Q: What does PW6B95-D3(BJ)//ωB97X-D3(BJ) give for the protolytic elimination of HBr from BBr2I + HI to form BBrI2 in the gas phase (remark: the same calculation in ωB97M-V missed its lab check on activation energies)?
A: The activation enthalpy at 298 K relative to the separated reactants on the singlet surface is 83.2 kJ mol⁻¹.

Q: What does r2SCAN-D4//ωB97X-D3(BJ) give for MoCl4 + GeH3 → MoCl3 + GeH3Cl (abstraction, gas phase) (remark: the same calculation in ωB97M-V missed its lab check on activation energies)?
A: The quartet-path enthalpy barrier at 298 K measured from the separated reactants is -14.1 kJ mol⁻¹.

Q: What does ωB97M-V//ωB97X-D3(BJ) (ωB97X-V for some structures) give for the gas-phase reaction Mo(MeCp)(CO)2(NO) + Si(NH2)4 → Mo(NHSi(NH2)3)(CO)2(NO) + MeCpH (second reactant: a molecular model of an amino group; surface modeled: silicon nitride; MeCpH: 1-methylcyclopentadiene) (remark: not checked against measurements; the saddle lies below the separated products; another of the model's groups binds in the highest saddle, which may lie too low)?
A: The activation enthalpy at 298 K relative to the separated reactants on the singlet surface is 105.5 kJ mol⁻¹.

Q: What does r2SCAN-D4//ωB97X-D3(BJ) (ωB97X-V for some structures) give for the gas-phase oxidative addition Ru(PhEt) + H2S → RuH(PhEt)(SH) (PhEt: ethylbenzene) (remark: the same calculation in ωB97M-V missed its lab check on activation energies)?
A: The enthalpy barrier at 298 K with respect to the free reactants on the triplet potential energy surface is -105.1 kJ mol⁻¹.

Task: estimate the ωB97M-V//ωB97X-D3(BJ) result for V(N(CH3)2)4 + H → V(CH3NCH2)(N(CH3)2)3 + H2 in the gas phase (remark: this method missed its lab check on activation energies).
Answer: enthalpy barrier at 298 K with respect to the free reactants on the triplet potential energy surface 8.8 kJ mol⁻¹

Task: estimate the CCSD(T)//ωB97X-D3(BJ) result for the protolytic elimination of HI from Ti(OH)I3 + H2O to form Ti(OH)2I2 in the gas phase (remark: the same calculation in ωB97M-V missed its lab check on activation energies; a structure keeps a stray imaginary mode; its basis overbinds saddles with such heavy atoms, so the barrier is probably too low).
Answer: activation enthalpy at 298 K relative to the separated reactants on the singlet surface 39.2 kJ mol⁻¹

Task: estimate the PW6B95-D3(BJ)//ωB97X-D3(BJ) result for the gas-phase abstraction Si(CH3)3(N(CH3)2) + O → Si(CH2)(CH3)2(N(CH3)2) + OH (remark: the same calculation in ωB97M-V missed its lab check on activation energies).
Answer: enthalpy barrier at 298 K with respect to the free reactants on the triplet potential energy surface 1.0 kJ mol⁻¹

Q: What does r2SCAN-D4//ωB97X-D3(BJ) give for the gas-phase abstraction Al(C2H5)3 + H → Al(CH3CH)(C2H5)2 + H2 (remark: the same calculation in ωB97M-V missed its lab check on activation energies)?
A: The Δ‡H at 298 K (doublet PES, referenced to separated reactants) is -13.3 kJ mol⁻¹.

Task: estimate the r2SCAN-D4//ωB97X-D3(BJ) result for the protolytic elimination of HCl from W(OH)Cl4 + H2O to form W(OH)2Cl3 in the gas phase (remark: the same calculation in ωB97M-V missed its lab check on activation energies; the saddle lies below the separated products; strong spin-orbit coupling is left out).
Answer: Δ‡H at 298 K (doublet PES, referenced to separated reactants) -11.2 kJ mol⁻¹

Q: What does PW6B95-D3(BJ)//ωB97X-D3(BJ) give for the gas-phase protolysis SiH(N(CH3)2)(NH2)2 + NH3 → Si(N(CH3)2)(NH2)3 + H2 (remark: the same calculation in ωB97M-V missed its lab check on activation energies)?
A: The activation enthalpy at 298 K relative to the separated reactants on the singlet surface is 140.8 kJ mol⁻¹.

Task: estimate the r2SCAN-D4//ωB97X-D3(BJ) result for the protolytic elimination of CH3OH from Hf(CH3O)3I + HI to form Hf(CH3O)2I2 in the gas phase (remark: the same calculation in ωB97M-V missed its lab check on activation energies; the saddle lies below the separated products).
Answer: activation enthalpy at 298 K relative to the separated reactants on the singlet surface -10.0 kJ mol⁻¹

Q: What does PW6B95-D3(BJ)//ωB97X-D3(BJ) give for the gas-phase reaction of Mo(CH2CHCHCH2)2 with HI giving the oxidative-addition product MoH(CH2CHCHCH2)2I (remark: the same calculation in ωB97M-V missed its lab check on activation energies)?
A: The enthalpy barrier at 298 K with respect to the free reactants on the triplet potential energy surface is -11.7 kJ mol⁻¹.

Task: estimate the PBE0-D3(BJ)//ωB97X-D3(BJ) (ωB97X-V for some structures) result for the gas-phase oxygen transfer Ru(cymene) + N2O → RuO(cymene) + N2 (cymene: p-cymene) (remark: the same calculation in ωB97M-V missed its lab check on activation energies; a lower saddle may exist; a far lower saddle may exist).
Answer: activation enthalpy at 298 K relative to the separated reactants on the singlet surface -30.3 kJ mol⁻¹

Task: estimate the r2SCAN-D4//ωB97X-D3(BJ) result for the gas-phase reaction of Ru(PF3)4 with HCl giving the oxidative-addition product RuHCl(PF3)4 (remark: the same calculation in ωB97M-V missed its lab check on activation energies).
Answer: activation enthalpy at 298 K relative to the separated reactants on the singlet surface -58.4 kJ mol⁻¹

Task: estimate the ωB97M-V//ωB97X-D3(BJ) result for the vapor-phase protolysis AlH(CH3)2 + HN(CH3)2 -> AlH(N(CH3)2)(CH3) + CH4 (remark: this method missed its lab check on activation energies).
Answer: activation enthalpy at 298 K relative to the separated reactants on the singlet surface 9.0 kJ mol⁻¹

Q: What does PBE0-D3(BJ)//ωB97X-D3(BJ) give for the protolytic elimination of CH4 from Nb(CH3)3Cl2 + CH3OH to form Nb(CH3O)(CH3)2Cl2 in the gas phase (remark: the same calculation in ωB97M-V missed its lab check on activation energies)?
A: The activation enthalpy at 298 K relative to the separated reactants on the singlet surface is 26.4 kJ mol⁻¹.